(100)-oriented In2 S1 Te1 surface (#31), film 6.3 angstroms in thickness by r2SCAN+rVV10 => ionization potential (IP) 5.1 eV